Calculated properties

PET-MAD-S 1.6 (machine-learned potential) gives Sr2ZnAl6 [C2/m] (remark: without LO-TO splitting) a highest phonon wavenumber at q = 0 (without LO–TO splitting) of 335 cm⁻¹.